Computed values

Compound  Symmetry  System  Method  Result
In2B5N7  Cm, #8  Ga_B center (site 4 of 5), 1 in 15  DFT-r2SCAN  substitutional energy 1.14 eV
Cu2TiTe3  P2_1/m, #11  -  r2SCAN+D3(BJ)  average layer-to-layer distance 6.751 Å